Calculated properties

BaCa5O6 (C2/m); GLLB-SC; calculated smallest direct gap: 6.553 eV
FeIr$_6$Cu (P4/mmm); HSE; magnetization M: 0.75 μ_B/atom
Sr$_2$RhNiSi$_2$ (P-4m2); AM05 (remark: doubtful: it includes the strain energy of another functional's geometry); ΔH$_f$: -0.62 eV per atom
ordered Sn$_{0.8}$Ge$_{0.2}$S$_{0.8}$Se$_{0.2}$ (R3m); N12; orientationally averaged effective hole mass (harmonic average): 0.276 m_0